First-principles data

The reaction O-GaMe2* + OH → O-GaMe(OH)* + Me (ligand's substitution by a radical; following O-H* + GaMe3 → O-GaMe2* + CH4; the grafted Ga is bonded to one O and one OH of the surface) on hydroxylated β-Ga2O3(010), with 5.8 terminal OH and 5.8 bridging OH per nm² (1.37 nm² cell) was studied in ωB97M-V//r²SCAN+rVV10 (remark: not checked against measurements), where its ΔE_rxn from the separated reactants to the separated products equals -1.51 eV, its best-site reaction energy including product desorption, from separated reactants to separated products (best of the sites found) equals -2.09 eV, its reaction energy to the adsorbed product state, referenced to the separated reactants, before desorption equals -1.67 eV and its energy required to desorb the gaseous product equals 0.16 eV.
Within DD-r²SCAN, Co on Ti's site in rutile TiO2 (P42/mnm) (net spin 1 μB at charge 0 and 2 μB at charge -1, in a metastable form at charge -1) (remark: the same atoms are lower as another defect; a lower electronic state was found; depends on the cell's size; such values missed their lab check) is found to have a vertical luminescence energy for conduction-band electron capture, initial defect charge 0 of 1.51 eV.